Computed values

La3PdO6 (R-3); DFT-r2SCAN; rms displacement at 298 K (La, c) 0.075 Å; rms displacement at 298 K (La, perpendicular to c) 0.068 Å; rms displacement at 298 K (Pd, c) 0.069 Å; rms displacement at 298 K (Pd, perpendicular to c) 0.061 Å; rms displacement at 298 K (O, c) 0.092 Å; rms displacement at 298 K (O, perpendicular to c) 0.083 Å
Mg1 Mn1 N2 (R$\bar{3}$m); DFT-r2SCAN; mean phonon frequency (Mg) 338 cm-1; mean phonon frequency (Mn) 285 cm-1; mean phonon frequency (N) 542 cm-1
Cs3VO(CO3)(O2)2 (Cm), electrons; HSE06 + spin-orbit coupling (remark: The electrons are so heavy that they may hop rather than move in bands, which the calculation assumes); Seebeck coefficient at 900 K (doping 1e+18 per cm³) -758 μV/K; Seebeck coefficient at 900 K (doping 1e+19 per cm³) -560 μV/K; Seebeck coefficient at 900 K (doping 1e+20 per cm³) -361 μV/K; Seebeck coefficient at 900 K (doping 1e+21 per cm³) -157 μV/K
Au1 Ba2 Bi1 (Fm$\bar{3}$m); r2SCAN+rVV10; isochoric specific heat at 298 K 0.145 J/(g K)
La5 O12 Ti2 (C2/m); DFT-r2SCAN (remark: has imaginary modes); most imaginary phonon frequency -87 cm-1
anti-Ruddlesden-Popper Ba4Sb2O (I4/mmm); r2SCAN+rVV10 (remark: has imaginary modes; without LO-TO splitting); top optical phonon 215 cm⁻¹
AgSiF5 (C2/c); DFT-r2SCAN; electron Frohlich coupling 4.28; electron polaron binding 221 meV; electron polaron mass 1.7 m_e; mean longitudinal polar phonon 48 meV
As1 P3 (Pm); r2SCAN+rVV10; mean on site force constant (As) 129 N/m; mean on site force constant (P) 138 N/m